Calculated properties

[DFT-r2SCAN] BaMgAu2Al2 [P-3m1], (11-20) surface, 6.7 Å film: mean nearest-neighbor separation = 2.773 Å, z_max − z_min of the slab's atomic positions = 4.811 Å, smallest interatomic separation = 2.522 Å
[OFR2] BiAlS2 [C2/m, No. 12], lead substitutional on aluminum (Pb_Al), on 1 of 8 sublattice sites (remark: doubtful): electronic DOS in a window of about ±0.4 eV centered on the Fermi energy = 0.165 states/eV per atom
[DFT-PBEsol] 2H-NiBaO3 [P6_3/mmc, No. 194], arsenic substitutional on nickel (As_Ni), on 1 of 6 sublattice sites: substitution energy = -1.48 eV
[N12] In8Au3Pd2 [Cmmm, No. 65]: electronic DOS in a window of about ±0.4 eV centered on the Fermi energy = 0.363 states/eV per atom
[DFT-PBEsol] AlKRbF5 [Pmmm, No. 47], neutral potassium-site vacancy (V_K), periodic cell with 32 atoms: net μ_spin per cell = 1 μB, maximum spin magnetic moment on a single atom = 0.062 μB
[DFT-r2SCAN] SnY4SbSeS [P2/m, No. 10]: theoretical density = 5.559 g cm⁻³, mean nearest-neighbor separation = 2.942 Å, unit cell dimension a = 7.265 Å, b-axis lattice constant = 4.216 Å, lattice parameter c = 7.316 Å, interaxial angle β in the conventional cell = 109.5 deg
[PET-OMAD-S (machine-learned potential)] Mo4W3Ta [Pmmm, No. 47], neutral molybdenum-site vacancy (V_Mo) (next to 8 W), 32-atom simulation cell, with respect to the elemental phases: formation energy E_f = 3.35 eV
[r2SCAN+D3(BJ)] NbVI6 [P-31m], neutral Ar interstitial, 24-atom cell: largest displacement of a host atom = 0.278 Å
[DFT-HSE06] Cd4Se3Te [Pm, No. 6], neutral selenium-site vacancy (V_Se) (site 3 of 3), periodic cell with 32 atoms: calculated widest gap in the density of states around EF = 1.752 eV, calculated energy gap between occupied and unoccupied states = 1.752 eV
[LDA+SOC] NiCo2Ta (0001) [R-3m, No. 166], 6.2 Å thin film (remark: doubtful: it includes the strain energy of another functional's geometry): surface formation energy = 3.36 J m-2
[HISS] Ru2Ni5Ge2Si2 [P3m1], Pt substituting for Ni (next to 1 Ge, 3 Ni, 6 Ru and 4 Si), 1 in 15: electronic DOS in a window of about ±0.4 eV centered on the Fermi energy = 0.268 states/eV per atom
[TM] PdCu2 [I4/mmm], (001) surface, 17.8 Å film (remark: doubtful: it includes the strain energy of another functional's geometry): surface formation energy = 2.20 J m-2
[r2SCAN+SOC] In3CuPd12 [P4/mmm, No. 123], silver substitutional on palladium (Ag_Pd) (site 1 of 5), on 1 of 24 sublattice sites: electronic DOS in a window of about ±0.4 eV centered on the Fermi energy = 0.693 states/eV per atom
[HISS] Cu3Ge (100) [I4/mmm, No. 139], 3.7 Å thin film: electronic DOS in a window of about ±0.2 eV centered on the Fermi energy = 0.251 states/eV per atom
[DFT-HSE06] Sc2TiGa9 [P4/mmm], neutral Ga vacancy (site 1 of 4), 24-atom cell: electronic DOS in a window of about ±0.4 eV centered on the Fermi energy = 0.294 states/eV per atom
[rev-vdW-DF2] SnPt2La5 [Fmmm, No. 69], neutral antisite lanthanum on the platinum sublattice (La_Pt) (site 1 of 2), 32-atom simulation cell, with respect to the elemental phases (remark: doubtful: it includes the strain energy of another functional's geometry): formation energy E_f = 3.44 eV
[DFT-r2SCAN] BeZn3S4 [P-43m], Ga substituting for Zn, 1 in 12: unit cell dimension a = 5.285 Å, mean dopant–neighbour distance over the 4 closest atoms = 2.466 Å, ΔV/V (per-atom volumes) = 1.487 %
[PET-MAD-S 1.6 (machine-learned potential)] ZnCu2SiS3Se [Cm, No. 8]: average volume per atom = 18.7 A^3/atom
[DD-r2SCANH] SnIn2GeO7 [Cm, No. 8]: calculated band gap = 4.50 eV
[DFT-HSE06] Ag7Au4 [P-6m2, No. 187], platinum substitutional on gold (Pt_Au) (11-fold site), on 1 of 16 sublattice sites: substitution energy = 0.02 eV
[DFT-HSE06] Rh2In3, (0001) film, about 11 Å thick: calculated band gap = 0.00 eV
[DFT-r2SCAN] InCa3NSb2 [Immm, No. 71], silicon substitutional on antimony (Si_Sb), on 1 of 10 sublattice sites: electronic DOS in a window of about ±0.4 eV centered on the Fermi energy = 0.254 states/eV per atom
[DFT-HSE06] Ru4Pt [P63/mmc]: calculated band gap = 0.00 eV
[DFT-HSE06] Te4O9 [R-3], Pd substituting for Te (6-fold site), 1 in 8 (remark: doubtful: it includes the strain energy of another functional's geometry): substitution energy = 6.42 eV
[DFT-PBEsol] Ru3BiO6 [R3, No. 146], neutral oxygen-site vacancy (V_O) (4-fold site), periodic cell with 30 atoms: electronic DOS in a window of about ±0.4 eV centered on the Fermi energy = 0.657 states/eV per atom
[r2SCAN+SOC] La2Zn5Sn [P21/m]: electronic DOS in a window of about ±0.4 eV centered on the Fermi energy = 0.439 states/eV per atom
[DFT-PBEsol] Hf4ZrRh [P4/mmm], (110) surface, 9.1 Å film: work function Φ = 4.02 eV
[TM] GaIrTiCa [F-43m, No. 216] (remark: doubtful): electron effective mass m* = 0.99 m₀
[DFT-r2SCAN] Sn4Ga2In5 [C2/m, No. 12]: unit cell dimension a = 20.59 Å, b-axis lattice constant = 3.216 Å, lattice parameter c = 8.813 Å
[DFT-r2SCAN] AgBaO2 [P4/mmm, No. 123] (remark: doubtful): lattice parameter c = 3.662 Å
[DFT-r2SCAN] Ga2NiBa (10-10) [R-3m, No. 166], 3.6 Å thin film: mean nearest-neighbor separation = 2.567 Å, z_max − z_min of the slab's atomic positions = 4.812 Å, smallest interatomic separation = 2.215 Å
[DFT-r2SCAN] LaLi3As2 [P-3m1, No. 164]: E_f = -1.19 eV per atom